Computed values

Within TASK, Si on Ga's site with added H near the interface of Si3N4 on the polar faces of Al0.25Ga0.75N (3.2 Å deep in Al0.25Ga0.75N, measured from interface 1, its cation face (0001) adjoining Si3N4) (remark: one site in one model; shallow levels aren't counted; the passivant doesn't stay bonded at the defect) is found to have a stable charge with the Fermi level at the VBM of Al0.25Ga0.75N of 2 e and a stable charge with the Fermi level at the CBM of Al0.25Ga0.75N of 0.00 e.